r²SCAN run on Ag₅Pd₂Nd in I4/mmm, #139 finished: energy of formation = -0.32 eV/atom
r²SCAN run on Cr₄Mg₂SeS₇ in R3m, #160 finished: largest atomic moment = 2.82 μB, magnetisation = 0.52 T, lead of parallel spins over the best other order = 10 meV per magnetic atom
r2SCAN+rVV10 run on YLuCl₆ in Cc, #9 finished: energy of formation = -2.65 eV/atom
r²SCAN run on La12Mn2Ag3Zn2 in Immm finished: density = 6.46 g/cm³, cohesive energy = 3.51 eV/atom, states at Fermi level = 1.016 per eV per atom